First-principles data

In3Te2 (indium telluride) (space group R-3m, #166) / the RPA on formation and cohesion (on r²SCAN's orbitals) / cohesive energy in the random-phase approximation: 2.67 eV per atom